{"compound": "the gas-phase reaction BeEt2 → BeHEt + C2H4", "method": "CCSD(T)//PBE0-D3(BJ)", "remark": "not checked against measurements", "reaction enthalpy change, ΔH_rxn (298 K) [kJ mol⁻¹]": 120.0}
{"compound": "amorphous In-Ga-Zn-O (In:Ga:Zn = 2:3:1)", "system": "O atom (bonded to 2 In and 1 Ga; 3.14 Å from the defect) at an O vacancy holding two H (charge +2; as one H on metal and a hydroxyl; the missing O was bonded to 2 In, 1 Ga and 1 Zn; nearest metals Ga at 1.8 Å, In at 2.2 Å, Zn at 2.5 Å, In at 2.5 Å and In at 3.6 Å)", "method": "DFT-r2SCAN", "remark": "such values missed their lab check; a learned potential made the glass", "¹⁷O QCC (C_Q) [MHz]": 5.32, "quadrupolar asymmetry": 0.34}
{"compound": "Al3Sc", "space_group": "Pm-3m", "system": "L12 structure, in shear on (111) along [1-10], other stresses relaxed", "method": "DFT-r2SCAN", "τ_true at shear strain γ = 1.4% [GPa]": 1.18, "τ_true at shear strain γ = 3.5% [GPa]": 2.88, "τ_true at shear strain γ = 7% [GPa]": 5.29, "τ_true at shear strain γ = 10.5% [GPa]": 6.83, "τ_true at shear strain γ = 14% [GPa]": 7.62, "τ_true at shear strain γ = 17.5% [GPa]": 8.16}
{"compound": "reaction AlH2(EtCp)* → AlH2* + (EtCp)* on Al/Ir-terminated IrAl(110)", "method": "harmonic transition-state theory on r²SCAN+rVV10//rev-vdW-DF2", "remark": "the same calculation in rev-vdW-DF2 missed its lab check on barriers; the path may rise further; only an estimate, as no saddle converged", "log10 of the reactive uptake coefficient per gas-surface collision at T = 300 °C": 0.0}
{"compound": "interstitial O2 in an amorphous In–Ga–Zn oxide with atomic ratio In:Ga:Zn = 10:1:1", "system": "adjacent to a void, where the 0 charge state is a spin-triplet O2 molecule with one O coordinated to Zn at 2.32 Å and the other to no cation", "method": "DFT-r2SCAN", "remark": "a learned potential made the glass; not checked against measurements, and a related check on crystals missed; one site in one model; in a larger cell the conduction band may take its electrons", "correlation energy U [eV]": 0.41}
{"compound": "Ti-doped Σ13 (510)[001] symmetric tilt GB in fcc Cu", "system": "substitutional (Cu replaced), solute loading 1.02 atoms per nm²", "method": "LDA + Landauer transport", "remark": "the same calculation in r2SCAN missed its lab check on pure metals' clean boundaries; what a magnetic solute adds depends strongly on the functional; the functionals differ on the solute's moment; may not be converged; its magnetic state is unsure", "spin-up resistance-area product [fΩ m²]": 0.491, "spin-down channel area-specific resistance [fΩ m²]": 0.491}
{"compound": "amorphous In-Ga-Zn-O (In:Ga:Zn = 4:2:3)", "system": "nearest metal to an H on metal at an O vacancy holding one H (charge -1; with two electrons trapped on metals)", "method": "LAK ΔSCF on r²SCAN geometries", "remark": "not checked against measurements; a learned potential made the glass; some sites may ionize in a larger cell; some sites include a lasting rearrangement of the glass; most sites are probably less stable than at charge +1", "Ga 2p XPS BE shift variability between sites where the probed atom is Ga (1 SD, n = 5) [eV]": 0.12}
{"compound": "the reaction NH2* + O* → NH* + OH* on Ru(0001)", "method": "rev-vdW-DF2", "remark": "this method missed its lab check", "E_a relative to separately adsorbed reactants [eV]": 1.33}
{"compound": "Co(0001) with a single adatom", "system": "reaction Co* + Htfac(g) → Co(tfac)* + 0.5 H2(g) (tfac = trifluoroacetylacetonate) at the added Co atom (originally bonded to 3 Co), lateral cell area of 1.31 nm²", "method": "rev-vdW-DF2//r²SCAN+rVV10", "remark": "not checked against measurements", "ΔE_rxn for the ligand-uptake step [eV]": -1.14}
{"compound": "Ga–Te pair (neutral atoms, isolated)", "system": "classical trajectories on the repulsive branch of the lowest potential curve found, Ga impinging on stationary Te, laboratory impact energy", "method": "scalar-relativistic r²SCAN", "remark": "not checked against measurements", "S_n(E = 155 eV) [eV Å²]": 321, "S_n(E = 464 eV) [eV Å²]": 618, "S_n(E = 1546 eV) [eV Å²]": 1160, "S_n(E = 4639 eV) [eV Å²]": 1820}
{"compound": "coherent epitaxial Os film on Al(100)", "method": "r²SCAN+rVV10", "biaxial strain ε vs. fcc (100) at equal volume per atom (tensile > 0) [%]": 4.5}
{"compound": "one Zr atom on free-standing monolayer 1H-MoS2 with two neighbouring S vacancies in the upper face", "method": "r²SCAN+rVV10", "remark": "this method missed its lab check", "maximum binding energy over all sites, relative to the free atom (positive = bound) [eV]": 6.82, "transition-state energy for penetration relative to the free atom [eV]": -2.62, "adsorption energy at the most stable site relative to bulk Zr, negative if more stable than the bulk [eV]": -0.87, "energy relative to bulk Zr at the transition state for passing through [eV]": 3.33, "energy change from an adatom on the pristine sheet to the most stable site [eV]": -3.86, "energy at the top of the pass-through path measured from the adatom state on the pristine monolayer [eV]": 0.33}
{"compound": "Si(100)-(2×1), with one F on each dimer atom", "system": "etch step (*Si)2(*SiF)Si• + IF5(g) → (*Si)2(*SiF)SiF + IF4(g) (the dangling bond taking F from IF5), 1.18 nm² cell", "method": "RPBE//r²SCAN+rVV10", "remark": "not checked against measurements", "adsorption energy before reaction (negative if bound) [eV]": 0.17, "net reaction energy including product desorption, relative to the separated reactants [eV]": -1.91, "energy of the adsorbed product state with respect to the separated reactants [eV]": -1.32, "product desorption energy [eV]": -0.59}
{"compound": "wurtzite AlN with Sc on 16.7% of the cation sites, with the dopants confined to every second basal plane", "system": "stress-free, Al40Sc8N48 cell", "method": "DFT-PBEsol", "c-axis longitudinal acoustic velocity with piezoelectric stiffening [km/s]": 9.67}
{"compound": "gas-phase reaction HfCp2Cl2 + Si(NH2)4 → Hf(NHSi(NH2)3)CpCl2 + CpH", "system": "second reactant: a molecular model of an amino group; surface modeled: silicon nitride", "method": "ωB97X-D3(BJ)", "internuclear separation of the reacting Hf–C bond in the first reactant [angstrom]": 2.48, "MBO of the reacting Hf–C bond in reactant 1": 1.80, "Hirshfeld stockholder charge of the first reactant's hafnium atom [e]": 0.51, "length of the reacting H–N bond in the second reactant [angstrom]": 1.01, "Mayer bond order of the reacting H-N bond in the second reactant": 0.95}
{"compound": "Cu4TlSe3", "space_group": "P4/mmm, No. 123", "system": "r²SCAN geometry", "method": "r²SCAN with spin–orbit coupling", "G/A (ballistic) across (001) [×10¹⁵ S/m²]": 0.100, "G/A (ballistic) across (100) [×10¹⁵ S/m²]": 0.289, "G/A (ballistic) across (110) [×10¹⁵ S/m²]": 0.280, "G/A (ballistic) across (101) [×10¹⁵ S/m²]": 0.273, "G/A (ballistic) across (111) [×10¹⁵ S/m²]": 0.272}
{"compound": "amorphous SiO2 with 4.1 OH per nm²", "system": "C atom (in C7H8OSi; bonded to 3 H and O) of the adsorbed product of the step O-H* + O-SiPh(OMe)2* → (O)2SiPh(OMe)* + MeOH (earlier: SiPh(OMe)3 binds at O-H and loses OMe as MeOH), coverage 0.69 per nm²", "method": "PBEsol ΔSCF on r²SCAN+rVV10 geometries", "remark": "its lab check passed, but had no case like this; one small patch, and a learned potential made the glass; the surface is metastable, as it has a lower form; the product may have lower forms", "C 1s binding energy (referenced to the vacuum level of the adsorbate-free surface, calibrated to one measured line) [eV]": 292.21}
{"compound": "Sn-substituted anatase TiO2 (1 Sn on Ti sites per 8 formula units)", "system": "(001)-oriented film under -2% biaxial strain, space group P-42m, axes of the ideal anatase cell with a ≤ b, single domain, 0 K, constant strain", "method": "DFT-PBEsol", "remark": "the same calculation in r2SCAN+rVV10 missed its lab check", "mean static relative permittivity": 33.3, "static dielectric constant ε_s normal to the film plane": 23.8, "static ε_r (E ∥ a)": 38.1, "ε_b(0)": 38.1, "static ε_r along c": 23.8}
{"compound": "B substituting for Si at the coincidence interface of B20 CoSi(001) with Ta-terminated WC-type TaN(0001)", "system": "one solute atom per 1.54 nm², matched at 8:21 surface cells, rotated by 0°, TaN strained by -0.5% and -1.5%", "method": "DFT-PBEsol", "remark": "the same calculation in r2SCAN missed its lab check; an idealized interface, with no sites tried inside the TaN; the interface was relaxed in a higher electronic state; the conductor would break within itself first", "Rice-Wang strengthening energy per solute atom (positive = strengthening, negative = embrittling), solute remaining on the TaN surface [eV]": 2.88}
{"compound": "bare (100) face of TiN", "system": "surface Ti atom (bonded to 5 N, and to N of the adsorbate; level with the adsorbate-free surface's top heavy atom; one of 3 alike) beside intact adsorbed ZrCp(NMe2)3, surface concentration Γ = 0.86 nm⁻²", "method": "RPBE ΔSCF on r²SCAN+rVV10 geometries", "remark": "its lab check passed, but had no case like this; its calibration, in a metal, may not carry over", "Ti 2p3/2 XPS peak position on a Fermi-referenced binding-energy scale calibrated with one measured line [eV]": 454.91}
{"compound": "tetragonal HfO2 in P42/nmc with La at 12.5% and Ge at 6.25% of the cation sites and O vacancies at 3.12% of the O sites for charge neutrality", "system": "0 GPa, Hf26La4Ge2O62 quasirandom supercell, single configuration", "method": "DFT-HSE06", "remark": "the same calculation in r2SCAN+rVV10 missed its lab check; the tetragonal cell is distorted, and is tetragonal only on average", "average clamped static dielectric constant": 26.3, "lowest eigenvalue of the clamped static dielectric tensor": 22.2, "intermediate principal value of the clamped static dielectric tensor": 24.6, "largest principal static dielectric constant at fixed strain": 31.9}
{"compound": "the gas-phase dissociation nPrCOOH⁺ (rearranged) → CH3CH2CHC(O)OH + H⁺", "system": "parent molecule: butyric acid", "method": "ωB97M-V//ωB97X-D3(BJ)", "remark": "not checked against measurements", "D(0 K) [eV]": 8.08}
{"compound": "the Ti-terminated rock-salt TiN(111) / bcc W(110) junction", "system": "listed from the bottom up, matched at 9:10 surface cells, strained by up to 0.9%, close-packed rows parallel", "method": "DFT-r2SCAN", "remark": "an idealized interface", "sum of net atomic Bader charges in the bottom TiN per unit area [e/nm²]": 6.6, "Bader charge per area on the upper W (positive = electron loss) [e/nm²]": -6.6}
{"compound": "a single Al adatom at an A step (with a square microfacet), with Mn in every second site of its edge, of Al(111)", "method": "transition-state theory on RPBE with PBEsol's prefactor", "remark": "the same calculation in r2SCAN+rVV10 missed its lab check on barriers; the added element's arrangement is assumed; only a scale, as the barrier is under 3 kT", "Γ_hop per path for step descent at 25 °C [s⁻¹]": 2e+12, "Γ_hop per path for step descent at 100 °C [s⁻¹]": 2.1e+12, "Γ_hop per path for step descent at 250 °C [s⁻¹]": 2.3e+12, "Γ_hop per path for step descent at 400 °C [s⁻¹]": 2.3e+12}